Computed values

[r²SCAN+rVV10] PbFe₂F₆ (P3̄1m): net magnetic moment = 0.9 μB per atom
[rVV10] MnV₅B₈ (C2), (100) in-plane biaxial strain of -1.5%: net magnetic moment = 0.0 μB per atom
[PBEsol+SOC] LiNi5 (P-62m): net magnetic moment = 0.4 μB per atom
[CAM-B3LYP] Ho₂CN₂O₂ (P3̄m1), P = 5 GPa: net magnetic moment = 1.1 μB per atom
[rev-vdW-DF2] TiVSn₂S₈ (P2/m), (001) in-plane biaxial strain of +2%: net magnetic moment = 0.1 μB per atom
[LDA+SOC] Co₄NiCu₃ (R3̄m), P = 7.5 GPa: net magnetic moment = 0.8 μB per atom
[r²SCAN+rVV10] TiTaFePt (F4̄3m), in the TiTaFeCo lattice: net magnetic moment = 0.4 μB per atom
[TASK] CoNi₂Pd (P4/mmm): net magnetic moment = 0.9 μB per atom
[WC] LiMnAu₂ (Fm3̄m), up-up-down-down spin configuration: net magnetic moment = 0.0 μB per atom
[r2SCAN meta-GGA] VNiSi₃ (Cmmm): net magnetic moment = 0.4 μB per atom
[DFT (PBEsol)] CoNi5 (C2/m), -2% biaxial strain in the (001) plane: net magnetic moment = 0.8 μB per atom
[HSE06 hybrid DFT] Fe₅Sn₂Si (Cmmm) (remark: not the ground state; doubtful: the run may have ended in a false, metastable or unconverged electronic or spin state): net magnetic moment = 1.2 μB per atom
[r2SCAN meta-GGA] Rb2FeF5 (P4/mmm), +3% uniaxial strain along [001], other dimensions held: net magnetic moment = 0.0 μB per atom
[DFT (PBEsol)] MnCo3Fe2Ni2 (P-4m2), on the lattice of MnCo3Pt2Ni2: net magnetic moment = 1.9 μB per atom
[rev-vdW-DF2] InFeI3 (C2/m): net magnetic moment = 0.8 μB per atom
[DFT (PBEsol)] CaV₂O₄ (Fd3̄m): net magnetic moment = 0.6 μB per atom